## (112̄0) Al₂AsSb surface (No. 156), film thickness 10.4 Å
vdW-DF3-opt1 results
ionisation energy: 5.17 eV

## InGaS₂ (indium gallium sulfide) (No. 15), (1 0 0) face, film thickness 11.7 Å
r²SCAN results
surface energy γ: 0.09 J m⁻²

## uranium antimonide (USb) (No. 225)
rMS-RPBEl results
remark: doubtful: it includes the strain energy of another functional's geometry
E_form: 0.05 eV atom⁻¹
expt.: formation enthalpy = -138.5 kJ/mol (298.15 K, direct reaction calorimetry)

## Ag₅Se (silver selenide) (No. 189), neutral vacant silver site (next to 9 Ag and 3 Se), 36-site supercell, μ_Ag at the Ag-rich limit
r²SCAN results
remark: doubtful
defect formation enthalpy ΔHf: 0.07 eV

## intermetallic Ba₅Sr₄ (No. 139), neutral interstitial hydrogen, 27-site supercell, μ_Ba at the Ba-rich limit
r²SCAN+SOC results
remark: doubtful: it includes the strain energy of another functional's geometry
defect formation enthalpy ΔHf: -0.81 eV

## scheelite zirconium germanate
MACE-MPA-0 (machine-learned potential) results
C44: 69.86 GPa
Poisson's ratio (Voigt–Reuss–Hill average): 0.316
polycrystalline longitudinal sound velocity: 7.436 km s⁻¹
polycrystalline shear wave velocity: 3.856 km s⁻¹
elastic-constant Debye temperature TD: 580.1 K

## (1 0 0) intermetallic ScPd₇Ga₂ surface (No. 139), film thickness 4.0 Å
PET-OMAD-S (machine-learned potential) results
surface energy γ: 1.58 J m⁻²

## Zr₂SeS (No. 74)
HSE06 results
remark: doubtful: it includes the strain energy of another functional's geometry
E_form: -1.48 eV atom⁻¹

## Cu3In2 (P-3m1)
PBEsol results
E_form: 0.02 eV atom⁻¹

## Ba9In4 (I4/m), (101) surface, 10.8 Å film
r²SCAN results
surface energy γ: 0.34 J m⁻²

## intermetallic Mg₂Rh (No. 63), neutral interstitial oxygen, 36-atom supercell
HSE12 results
average DOS within approximately ±0.4 eV of the Fermi level: 0.214 states/eV per atom

## (1 1 0) intermetallic IrRh₃ surface (No. 47), film thickness 4.4 Å
SevenNet-0 (machine-learned potential) results
surface energy γ: 1.35 J m⁻²